First-principles data

When SnSi2Ge3 (#12) is calculated with DFT-PBEsol, the bulk elastic modulus is 67 GPa.
When KAgReBr5Cl (#1) is calculated with MACE-MPA-0 (machine-learned potential), the bulk elastic modulus is 11 GPa.
When intermetallic Ca2PdPtIn (#5) is calculated with PET-OMAD-S (machine-learned potential), the bulk elastic modulus is 69 GPa.
When the hafnium tantalum selenide Hf2TaSe6 (#12) is calculated with rVV10, the bulk elastic modulus is 37 GPa.